First-principles data

According to r²SCAN, K2PdCl2F2 in Cmmm has an E_form of -2.0 eV per atom.